Computed values

crystal & space group & system & theory & remark & net spin magnetisation per cell [μB] & maximum atom-resolved spin moment [μB] \\
\hline
Sn3Si3N8 & C2 & neutral N vacancy (site 3 of 4), 28-atom cell & DFT (PBEsol) & doubtful: the moment doesn't fit the electron count, so bands are partly filled on this k-mesh & 0.866 & 0.120 \\